First-principles data

r2SCAN meta-GGA predicts that Pd₇Te (space group Fm3̄m) has a formation energy of -0.12 eV/atom.
optB88-vdW gives neutral v_Ru in Al₄CuCo₂Ru (space group P4/mmm) (32-atom simulation cell) an average DOS within approximately ±0.4 eV of the Fermi level of 0.434 states/eV per atom.
DFT (PBEsol) predicts that the Sn₂CaK₂S₄(100) surface (space group C2/m) (6.5 Å thin film) has a VBM depth below vacuum of 4.22 eV.
HSE06 hybrid DFT predicts that Pd8TaIn7 (space group I4mm) (close pair) has an average DOS within approximately ±0.4 eV of the Fermi level of 0.342 states/eV per atom.
DFT-LDA gives neutral v_Zr in a sheet of ZrF₄ (40-atom simulation cell) (remark: doubtful: the moment doesn't fit the electron count, so bands are partly filled on this k-mesh) a net spin magnetic moment per cell of 2.928 Bohr magnetons and a maximum local spin moment of 0.388 Bohr magnetons.
HSE06+D3(BJ) predicts that a neutral Sn vacancy (site 4 of 4) in Sn4S7Te (space group Pm) (24-atom cell) has an average DOS within approximately ±0.4 eV of the Fermi level of 0.005 states/eV per atom.
MS0 predicts that a slab model of the (111) surface of CeO₂ (approximately 9 Å thick, with Se on the outermost O sites) has a VBM depth below vacuum of 6.95 eV.
r2SCAN meta-GGA predicts that Sr2BiSbV2O10 (space group P1) has a formation energy of -2.57 eV/atom.
DFT (PBEsol) gives Au_Zn in cubic antiperovskite ZnFe₃C (1 in every 8 substituted) an average DOS within approximately ±0.4 eV of the Fermi level of 0.845 states/eV per atom, a degree of spin polarisation around E_F of -47.86 % and a maximum local spin moment of 1.478 Bohr magnetons.
LDA+U predicts that the Mn₂MgF₆(101̄1) surface (space group R3̄) (9.2 Å thin film) has a VBM depth below vacuum of 7.10 eV.
HISS gives the GaIn₃ScN₅(112̄0) surface (space group R3m) (6.9 Å thin film) a VBM depth below vacuum of 5.81 eV.
HSEsol predicts that CdZn2HgTe4 (space group I-4) has a calculated band gap of 1.37 eV.
r2SCAN meta-GGA gives Br substituting for S (site 2 of 3) in wurtzite-stannite Cu2CdGeS4 (space group Pmn21) (1 in 16) a substitution energy of 1.08 eV.
AM05 predicts that C_N (site 1 of 8) in Mo₃TiN₄ (space group P3m1) (x_C = 12.5%) has an average DOS within approximately ±0.4 eV of the Fermi level of 0.404 states/eV per atom.
r2SCAN meta-GGA gives neutral Ag_Ca in Ag₂CaSr₂ (space group P4/mbm) (pure-element reservoirs, 30-atom supercell) a defect formation enthalpy ΔH_f of 0.27 eV.
r2SCAN+SOC predicts that As_P (next to 2 P and 2 W) in WP₄ (space group C2/c) (1 in every 24 substituted) (remark: doubtful: it includes the strain energy of another functional's geometry) has a substitution energy of 0.61 eV.
HSE06+D3(BJ) predicts that In3GaSe3S (space group R3m) has a calculated widest gap in the density of states around E_F of 1.289 eV and a calculated ε(lowest unoccupied) − ε(highest occupied) of 1.289 eV.
EAM (force field) gives W₂Ta₅ (space group R3̄m) a VRH shear modulus G of 87.18 GPa, a polycrystalline Young's modulus (Hill) of 230.9 GPa, an elastic modulus C11 of 346.9 GPa, an elastic modulus C12 of 163.8 GPa, an elastic modulus C13 of 148.8 GPa and an elastic modulus C33 of 356.7 GPa.
DFT (PBEsol) gives Pd substituting for Ir in Ir2Co3 (space group I4/mmm) (1 in 10) an average DOS within approximately ±0.4 eV of the Fermi level of 1.229 states/eV per atom, a degree of spin polarisation around E_F of -27.65 %, a net spin magnetic moment per cell of 23.85 Bohr magnetons and a maximum local spin moment of 1.746 Bohr magnetons.
BEEF-vdW predicts that Pd_Rh in RhNb (space group P4/mmm) (x_Pd = 6.25%) has an average DOS within approximately ±0.4 eV of the Fermi level of 0.864 states/eV per atom.
HSE06 hybrid DFT predicts that AlCoRhRu (space group P3m1) has a calculated band gap of 0.00 eV.
TM gives Ga₃Nb₂Ti (space group P2/m) an average DOS within approximately ±0.4 eV of the Fermi level of 0.484 states/eV per atom.
rev-vdW-DF2 predicts that IrNi2 (space group I4/mmm) has an average DOS within approximately ±0.2 eV of the Fermi level of 1.716 states/eV per atom and a ⟨v_F⟩ of 2.983 10⁵ m/s.
r2SCAN meta-GGA predicts that the InBi₃Te₆(110) surface (space group Cmc2₁) (9.6 Å thin film) has an E_surf of -0.01 J m-2.